Simulation summary

[HSE06 hybrid DFT] Al5N3As2 (space group C2): V/N = 14.2 A^3/atom